Simulation summary

| compound | symmetry | case | functional | remark | result |
|---|---|---|---|---|---|
| NbW2CrN2 | P4mm | - | DFT-r2SCAN | - | electronic density of states near the Fermi level (within about 0.4 eV) 0.404 states/eV per atom; spin polarization near the Fermi level 12.55 %; largest local magnetic moment (spin contribution) 2.471 Bohr magnetons |
| InAl3P2As2 | No. 8 | (010) slab, 6.0 Å film | DFT (LDA) | - | valence band maximum below the vacuum level 5.51 eV |
| CdHgZnTe3 | No. 156 | (11-20) slab, 6.7 Å film | DFT-PBEsol | - | calculated VBM–CBM gap 1.27 eV |
| Co4CuAgSn8 | No. 12 | - | vdW-DF2 | doubtful: it includes the strain energy of another functional's geometry | ΔE_f 0.22 eV atom⁻¹ |
| Sc2CrH6 | No. 225 | - | DFT-r2SCAN | - | ΔE_f -0.53 eV atom⁻¹ |
| Ag3SiTe4 | No. 31 | - | DFT-PBEsol | - | cell volume per atom 29.3 Å³ per atom |
| Pb5STe4 | C2/m | (010) surface, 6.7 Å film | DFT-r2SCAN | - | electron affinity χ 4.27 eV |
| MgSc3Fe8 | No. 160 | neutral V_Sc defect (next to 12 Fe, 3 Mg and 1 Sc), 36-atom cell | r²SCAN+rVV10 | - | electronic density of states near the Fermi level (within about 0.4 eV) 0.757 states/eV per atom; spin polarization near the Fermi level -53.02 %; total spin magnetic moment of the cell 50.28 Bohr magnetons; largest local magnetic moment (spin contribution) 2.655 Bohr magnetons |